DFT results

[r²SCAN] MgTiRhAl in F-43m: formation energy per atom = -0.6 eV atom⁻¹
[r²SCAN+rVV10] V2MoSe2S4 in P3m1: formation energy per atom = -0.9 eV atom⁻¹
[r²SCAN+rVV10] C12H8Br2CuN4Se2 in P-1: formation energy per atom = 0.1 eV atom⁻¹
[r²SCAN+rVV10] RbInSb in C2/m: formation energy per atom = -0.5 eV atom⁻¹